First-principles data

[r²SCAN] Ba4AsS3 in No. 221, +3.6% biaxial strain in the (111) plane (remark: doubtful): strain-induced change in total energy = 16.19 meV atom⁻¹
[HSE06] intermetallic Au2Ag6Bi in No. 71, +1.5% shear strain between [100] and [001]: strain-induced change in total energy = 0.531 meV atom⁻¹, shearing stress = 0.585 GPa
[MACE-MPA-0 (machine-learned potential)] BaSiP2O8 in C2/m, -0.8% biaxial strain in the (001) plane: strain-induced change in total energy = 1.328 meV atom⁻¹, mean in-plane stress (negative in compression) = -2.067 GPa
[PBEsol] rhombohedral BiAlO3 in R3c, +1% biaxial strain in the (11-20) plane: strain-induced change in total energy = 1.567 meV atom⁻¹, mean in-plane stress (negative in compression) = 2.612 GPa
[PBEsol] hafnium zirconium palladium germanide Hf3ZrPd4Ge4 in No. 6, +0.5% biaxial strain in the (001) plane: strain-induced change in total energy = 0.752 meV atom⁻¹, mean in-plane stress (negative in compression) = 1.447 GPa
[GFN1-xTB (tight binding)] In2Ga2P3Sb in No. 8, +3% biaxial strain in the (010) plane: strain-induced change in total energy = 17.07 meV atom⁻¹, mean in-plane stress (negative in compression) = 3.518 GPa
[PET-MAD-S 1.6 (machine-learned potential)] intermetallic LuNb2Al4 in No. 139, +2% biaxial strain in the (001) plane: strain-induced change in total energy = 9.644 meV atom⁻¹, mean in-plane stress (negative in compression) = 4.175 GPa
[PET-OMat-S (machine-learned potential)] calcium scandate (CaSc2O4) in No. 62, +1.8% shear strain between [100] and [010]: strain-induced change in total energy = 0.834 meV atom⁻¹, shearing stress = 1.231 GPa